Computed values

## transition state of the gas-phase protolysis WHCp2I + HI → WCp2I2 + H2, singlet path
ωB97X-D3(BJ) results
H-H distance (forming bond): 0.77 Å
H-H Mayer bond order (forming bond): 0.80

## saddle point for the gas-phase SiHFI₂ + HF → SiF₂I₂ + H₂ protonolysis reaction, singlet path
ωB97X-D3(BJ) results
H-H distance (forming bond): 0.99 Å
H-H Mayer bond order (forming bond): 0.41

## saddle point for the gas-phase GeH₄ + (CH₃)₃CNH₂ → GeH₃NHC(CH₃)₃ + H₂ protonolysis reaction, singlet path
ωB97X-D3(BJ) results
H-H distance (forming bond): 1.20 Å
H-H Mayer bond order (forming bond): 0.49